Calculated properties

We ran DD-r²SCAN on Ni on the Hf site (Ni_Hf) in baddeleyite-type HfO2 (total spin moment of 1 μB in the -1 charge state and 2 μB in the -2 charge state) (remark: the spin is unsure; such values missed their lab check) and found that its free-to-bound emission linewidth at 0 K (electron capture in charge state -1) is 0.62 eV.